B3LYP-D4/C-PCM with no outer waters run on aqueous [Ga(NH3)3(OH)(H2O)2]²⁺, octahedral, singlet finished: shortest bond length from Ga to ammonia = 2.060 Å, longest bond length from Ga to ammonia = 2.068 Å, bond length from Ga to hydroxide = 1.878 Å, bond length from Ga to water = 2.174 Å